{"formula": "CdZnSe2", "sg": "R3m, no. 160", "case": "F atom occupying a Se lattice site, site 3a at 0 0 0.62", "xc": "hybrid DFT (HSE06)", "remark": "further charges may be stable", "charge-state transition level (1-/1+) referenced to the VBM [eV]": 1.62, "charge-state transition level (1-/1+) under the CBM [eV]": 0.11}